First-principles data

At the optB86b-vdW on r2SCAN geometries level, vacancy-assisted Nb migration in Hf (P6₃/mmc) (replacing hafnium, with a hafnium-site vacancy as its partner) (remark: the same calculation in r2SCAN missed its lab check on differences between solutes) shows an activation energy of diffusion with equilibrium vacancies of 2.97 eV and an activation energy for diffusion with a frozen-in vacancy concentration of 0.65 eV. At the DD-PBE0 on HSE06 geometries level, S on Si's site next to interstitial F in diamond cubic Si (Fd-3m) (charge 0, spin 1/2, about Cs symmetry, nucleus: Si with 4 Si at 2.36 to 2.37 Å, 8.06 Å from the atom with the most spin) (remark: probably depends on the cell's size; sensitive to the k-mesh; the isotropic part lacks core polarization) shows an isotropic ²⁹Si hyperfine parameter A_iso of -19.3 MHz and an A_dip(²⁹Si) (A∥ = A_iso + 2A_dip) of -0.28 MHz.